According to a mean-field microkinetic model on rev-vdW-DF2 (worse than guessing on published processes), AB-type thermal ALD of Rh on Rh(211) (A = CpRh(CO)2, B = H2) (doses: 10 Pa for 2 s then 100 Pa for 10 s, with 5 s purges) (remark: this model missed its lab check; every site acts as a step edge in the model; the precursor already loosens a ligand as it lands; the model has no sink for the precursor's carbon, so any that stays limits growth; no growth of Rh, with solid C favoured; that may be false, as this functional puts deposition too far uphill) has a net Rh growth per cycle (200 °C) of 0.00 atoms/nm².
According to detailed balance with unit sticking on RPBE//rev-vdW-DF2, CH3CCH on Mo(111) (remark: the same calculation in rev-vdW-DF2 missed its lab check on binding energies) has a log10 of the desorption rate constant in s⁻¹ (200 °C) of -4.1, a log10 of the desorption rate constant in s⁻¹ (300 °C) of -0.3 and a log10 of the desorption rate constant in s⁻¹ (400 °C) of 2.3.
At the r²SCAN level, Cu at the Σ7 (21-30)[0001] symmetric tilt grain boundary in hcp Ru (one solute atom per 0.61 nm²) (remark: this method missed its lab check) shows a segregation energy from a substitutional site in bulk Ru (negative if bound) (most stable site) of -0.68 eV.
At the r2SCAN + transition-state theory with r2SCAN vibrations level, titanium disilicide (TiSi2) (Cmcm) (Si-rich by 0.2 at.%) (remark: this method missed its lab check on diffusion in compounds; leaves out a mechanism that could be faster; a lower path may exist) shows a Arrhenius activation energy at 300 °C of the net-transport (not tracer) diffusivity of Si (along b) of 3.13 eV, a log10 of the net-transport (not tracer) diffusivity of Si in cm²/s at 100 °C (along b) of -41.5, a log10 of the net-transport (not tracer) diffusivity of Si in cm²/s at 300 °C (along b) of -26.7, a log10 of the net-transport (not tracer) diffusivity of Si in cm²/s at 400 °C (along b) of -22.7, a prefactor of the net-transport (not tracer) diffusivity of Si (along b) of 5 cm²/s and an activation volume of the net-transport (not tracer) diffusivity of Si (along b) of 1.33 atomic volumes.
According to ωB97M-V//ωB97X-D3(BJ), the splitting of ZnH(SH)⁺ in vacuum into neutral ZnH and the SH cation (remark: not checked against measurements) has a dissociation energy at 0 K of 4.49 eV.
At the r²SCAN level, an O atom (bonded to 2 In and 1 Zn; 2.55 Å from the defect) at interstitial H (charge -1; as a hydroxyl; nearest metals Zn at 2.4 Å, In at 2.7 Å, In at 2.8 Å, Zn at 2.9 Å and In at 2.9 Å) in amorphous InGaZnO4 of low density (4.75 g/cm³) (remark: not checked against measurements; a learned potential made the glass; metals trap two of the electrons, and in HSE06 such forms are almost never as stable as charge +1; includes a lasting rearrangement of the glass; without the cell's charged background, about 0.2 eV higher per unit of positive charge; with the core hole its sign may differ) shows an initial-state O 1s binding-energy shift (relative to its element's mean in the defect-free film) of -0.05 eV and an initial-state O 1s binding-energy shift (relative to the same atom without the defect) of 0.68 eV.
At the transition-state theory on r2SCAN+rVV10 level, the reaction Si-O + H2O → Si-OH + H-O of one molecule with one Si-O bond in Zn2SiO4 (amorphous) (at one 1.6 Å bond of the attacked SiO4 unit, selected for low transition-state energy, the leaving O bridging 1 Si and 1 Zn at an angle of 109°) (remark: not checked against measurements; a learned potential made the glass; other bonds change too; may be several orders of magnitude too high; the search is unsure in glasses with a metal; the highest of 2 saddles; no tunnelling or back reaction) shows a log10 of the rate per bond in s⁻¹ (in equilibrium with the gas at 1 bar, 25 °C) of 0.2.
According to r²SCAN, an ordered substitutional alloy with In occupying 1/8 of the Al sites in aluminum nitride (AlN) (P63mc) (wurtzite-type, uncharged Al7InN8 cell in space group P3m1, [0001] tensile loading with all other stresses relaxed to zero) has a shortest Al-N distance (among the unstrained crystal's neighbours, at the highest stress) of 1.88 Å, a longest Al-N distance (among the unstrained crystal's neighbours, at the highest stress) of 2.36 Å, a shortest In-N distance (among the unstrained crystal's neighbours, at the highest stress) of 2.13 Å and a longest In-N distance (among the unstrained crystal's neighbours, at the highest stress) of 2.27 Å.
According to HSE06 ΔSCF on r2SCAN+rVV10 geometries, a surface O atom (bonded to 2 Si; 2.7 Å below the surface's top heavy atom; one of 14 alike) of amorphous SiO2 with 4.1 F per nm² (remark: its lab check passed, but had no case like this; one small patch, and a learned potential made the glass; the surface is metastable, as it has a lower form) has a core-level O 1s binding energy (from the vacuum level, calibrated to one measured line) of 538.80 eV and a core-level O 1s binding-energy shift (relative to the substrate's own line) of -0.01 eV.
At the transition-state theory on r2SCAN+rVV10 level, the reaction Hf(NEtMe)4 → C12H31HfN4* + H* (by C-H scission; Hf(NEtMe)4 = tetrakis(ethylmethylamido)hafnium) at a full inhibitor layer of butanethiol (bound by BuSH → C4H9S* + ½ H2; 6.1 per nm²) on clean Cu(111) (1.48 nm² supercell, gas pressure 10 Pa) (remark: not checked against measurements; a surface atom is drawn up, over an unknown barrier; from a constrained structure, not a true saddle; with estimated vibrations) shows a Arrhenius activation energy of the reaction from the adsorbed state (250 °C) of 3.29 eV, a log10 of the prefactor of the reaction from the adsorbed state in s⁻¹ (250 °C) of 12.4, a log10 of the rate constant of the reaction from the adsorbed state in s⁻¹ (250 °C) of -19.2 and a log10 of the reaction probability per collision (250 °C) of -35.2.
According to optB88-vdW//rev-vdW-DF2, C6H6 adsorbed on Ru/Si-terminated CsCl-type RuSi(110) (remark: the same calculation in rev-vdW-DF2 missed its lab check) has an adsorption energy (negative if bound) of -0.64 eV and a formation energy (against CH4(g) and H2(g)) of 5.63 eV.
At the ωB97M-V//ωB97X-D3(BJ) level, the gas-phase dissociation Hf(OMe)4(OH2)⁺ → Hf(OMe)4 + H2O⁺ (remark: not checked against measurements) shows a dissociation energy at 0 K of 4.50 eV.
At the DD-r2SCAN level, a nearest-neighbor V_{Ge}–V_{Si} pair in zinc-blende SiGe (ordered alloy, lowest-energy configuration for each charge state) (remark: the spin is unsure; one charge would lose its carrier to a band; not checked against measurements) shows a transition level above valence band (-2/-3) of 1.08 eV, a pressure coefficient of the transition level's height above the valence band (-2/-3) of -45 meV/GPa and a pressure coefficient of the transition level's depth below the conduction band (-2/-3) of 29 meV/GPa.
At the HSE06 ΔSCF on r2SCAN+rVV10 geometries level, a Cl atom (bonded to Ga; one of 3 alike) of intact adsorbed GaCl3 on H-terminated Si(100)-(2×1) (one H per dimer atom) (adsorbed at an areal density of 0.85/nm²) (remark: its lab check passed, but had no case like this; at best metastable, as a reacted form is lower) shows a core-level Cl 2p3/2 binding energy (from the vacuum level of the adsorbate-free surface, calibrated to one measured line) of 203.79 eV.
According to r2SCAN ΔSCF on HSE06 geometries, a Si atom (bonded to 3 Si at 2.31 to 2.38 Å; 0.0 Å from the defect's centre; 0.7 Å into the Si from the interface) at a Si dangling bond (backed by three Si, a centre of the Pb family) (charge -1; 0.7 Å into the Si from the interface) in a stack of SiO2 on Si(001) (model 3) (remark: atoms' shifts narrowly missed their lab check; one small model of the interface; the frozen core made Si's shifts 12% too large in test molecules) has a core-level Si 2p binding-energy shift (relative to the same atom without the defect) of -1.53 eV.
According to RPBE, a single Au atom adsorbed on TiN(111) with a complete O overlayer at the bulk-continuation N sites (non-reacted adsorption configuration) (remark: the same calculation in r2SCAN+rVV10 missed its lab check; rests on an intact structure that is metastable against reacting with the surface; an idealized termination) has a binding energy against the free atom (positive if bound) of 0.05 eV.
At the PBEsol on HSE06 geometries level, the point defect W_{Si} in 4H-silicon carbide (4H polytype, charge +1, spin 1/2, on the quasi-cubic site of Si, about Cs symmetry, nucleus: W with 4 C at 1.98 to 2.01 Å, part of the defect and with the most spin) (remark: transition-metal guests' couplings missed their lab check; the orbital term is left out, and may be large; the isotropic part lacks core polarization) shows an axial ¹⁸³W hyperfine coupling b (A∥ = a + 2b) of 23.4 MHz.
At the r²SCAN level, a Zn atom (bonded to 4 O; 2.47 Å from the defect) at an O vacancy (charge +2; the missing O was bonded to 1 In and 3 Zn; nearest metals Zn at 2.3 Å, Zn at 2.3 Å, Zn at 2.5 Å, In at 2.5 Å and Zn at 3.0 Å) in amorphous In-Zn-O with In:Zn = 1:1 (remark: such values missed their lab check; a learned potential made the glass) shows a quadrupole coupling C_Q of ⁶⁷Zn of 44.8 MHz and a field-gradient asymmetry η of 0.68.
According to HSE06 ΔSCF on r2SCAN+rVV10 geometries, a surface O atom (bonded to Hf, and to Hf of the adsorbate; 0.1 Å above the adsorbate-free surface's top heavy atom) beside the adsorbed product of the step (O)2HfCl2* + H2O → (O)2HfCl(OH)* + HCl (earlier: HfCl4 binds at O-H and loses Cl as HCl, then the grafted group loses Cl as HCl to another O-H) on hydroxyl-covered monoclinic HfO2(-111) with OH densities of 2.3 nm⁻² (terminal) and 2.3 nm⁻² (bridging) (adsorbed at an areal density of 0.76/nm²) (remark: its lab check passed, but had no case like this; the product may have lower forms) has a core-level O 1s binding energy (from the vacuum level of the adsorbate-free surface, calibrated to one measured line) of 535.09 eV and a core-level O 1s binding-energy shift (relative to the substrate's own line) of -0.11 eV.
According to RPBE-D3//r2SCAN+rVV10, AlCl3 on GaN(10-10) capped by one F per surface Ga and one H per surface N (coverage 1.01 per nm², reacted: split into AlFCl2 (with F from the surface, on F) and Cl (on Ga), 1 Al-Cl bond opened) (remark: not checked against measurements; counts from the monomer, though the vapour can be largely dimers; other products may be lower) has a reactive adsorption energy from the gas (negative if exothermic) of -1.97 eV.
According to HSE06+rVV10 on r2SCAN+rVV10 geometries, one Bi atom on free-standing monolayer 1H-MoS2 with two neighbouring empty S columns (remark: not checked against measurements) has a barrier to pass through the sheet from where it lands of 2.83 eV.
According to PBEsol on rescaled r2SCAN geometries, the point defect N_{i} in rhodium silicide (RhSi) (Pnma) (lowest-energy site, N coordinated by 3 Si and 1 Rh, N from NH3 with H2 as by-product) (remark: not checked against measurements) has a solution energy (without zero-point energy) of 3.19 eV and a solution energy (with zero-point energy from r2SCAN) of 2.80 eV.
According to PBE0-D3(BJ), the gas-phase reaction ZnMe(tBu) → ZnMe + tBu has a Zn-C distance to the leaving ligand in the reactant of 1.963 Å, a total Wiberg-Mayer bond order to the leaving ligand of 0.50, a relaxed force constant of the bond that breaks of 202 N/m, a Bader charge on the leaving ligand in the reactant of -0.40 e and an electronic dissociation energy to unrelaxed fragments of 284 kJ/mol.
According to r²SCAN, polar orthorhombic (Pca21) Hf0.5Zr0.5O2 with Mg on 3.12% of the cation sites and compensating vacancies on 1.56% of the O sites ((111) film with εxx = εyy = +3% in the film plane, one Zr16Hf15MgO63 SQS supercell, homogeneous reversal, former spacer layers carrying the polarization afterwards and former polar layers acting as spacers) (remark: the same calculation in r2SCAN+rVV10 missed its lab check; another path to the same state is lower; real films switch at far lower fields) has an intrinsic coercive field from the path's steepest slope (forward) of 7.9 MV/cm and an intrinsic coercive field from the path's steepest slope (backward) of 7.1 MV/cm.
According to LAK on r2SCAN geometries, a Zn atom (bonded to 4 O at 1.92 to 2.04 Å) in amorphous In-Zn-O with In:Zn = 1:5 (melt-quench model no. 1, without defects) (remark: such values missed their lab check; a learned potential made the glass) has a quadrupole coupling C_Q of ⁶⁷Zn of -21.3 MHz.
At the rev-vdW-DF2 on r2SCAN+rVV10 geometries level, one lithium atom on an unsupported 1T-HfS2 monolayer with two sulfur vacancies, one on each side, at the closest possible distance (remark: the same calculation in r2SCAN+rVV10 missed its lab check; a site away from the opening is lower) shows a binding energy (at its deepest site, against the free atom, positive if bound) of 2.67 eV and an energy relative to an adatom on the pristine sheet (at its deepest site) of 0.15 eV.
According to r²SCAN, monoclinic (P21/c) HfO2 with Al on 6.25% of the cation sites and Nb on 6.25% of the cation sites (clamped to the polar phase's (001) plane at 0% biaxial strain, in its own lowest orientation, one quasi-random Hf28Al2Nb2O64 cell) (remark: not checked against measurements) has a mean static permittivity (at fixed strain) of 19.1, a static permittivity normal to the film (at fixed strain, with its long axis along the film's normal and its twofold axis in the film's plane) of 15.9, a mean optical permittivity of 4.64, a lowest principal static permittivity (at fixed strain) of 15.6, a middle principal static permittivity (at fixed strain) of 20.5 and a highest principal static permittivity (at fixed strain) of 21.1.
According to rev-vdW-DF2, the elementary step *CH3CH2CH2 → *CH3CHCH2 + *H on the Ni/Si-terminated (010) facet of NiSi in the cell setting with b < a < c has a C-H distance in the transition state (breaking bond) of 2.01 Å, a magnitude of the transition state's imaginary frequency (rigid slab) of 194 cm-1, a net Bader charge on the adsorbate in the transition state of -0.68 e and a zero-point correction to the forward barrier of -0.16 eV.
At the r2SCAN on r2SCAN+rVV10 geometries level, a C atom (bonded to H, 2 C and Y; C-C 1.41 Å, C-Y 2.72 Å; one of 6 alike) of gaseous tris(methylcyclopentadienyl)yttrium (Y(MeCp)3) (isolated molecule) shows a Bader charge of C (ground state) of -0.10 e and a Bader charge of C (with the core hole, counting its charge) of -1.28 e.
According to PBEsol ΔSCF on r2SCAN+rVV10 geometries, a C atom (bonded to 3 H and Si; one of 2 alike) of intact adsorbed SiMe2(NMe2)2 on clean Ir(111) (adsorbed at an areal density of 0.98/nm²) (remark: not checked against measurements; the hole is probably overscreened in this small cell) has a core-level C 1s binding-energy shift (relative to C bonded to 3 H and Si in gaseous SiMe2(NMe2)2, after adding the adsorbate-free surface's work function) of 0.33 eV.
At the HSE06 on r2SCAN geometries level, P63mc 4H-SiC with 6.25% As occupancy of the Si sublattice (3.0×10²¹ cm⁻³) (neutral dopant in a periodic supercell, quasi-cubic site with 4 C neighbors, undoped r2SCAN lattice parameters, 3m site symmetry, without SOC) (remark: not checked against measurements; another form is close in energy, and other methods may prefer it) shows a band velocity relative to the undoped band's (corrected for the array's band folding, at the Fermi surface) of 1.01, a spectral weight kept by the unfolded band (at the Fermi surface) of 86 %, a share of the band on As (at the Fermi surface) of 17 % and a share of the band on the replaced atom before doping (at the Fermi surface) of 4.6 %.
According to r2SCAN+rVV10, the SnS-type SnTe monolayer (at +4% biaxial strain, in a form with the polar displacement turned along the zigzag axis, on the polar form's lattice) (remark: not checked against measurements) has an energy relative to the polar form of 33.78 meV per 4-atom cell.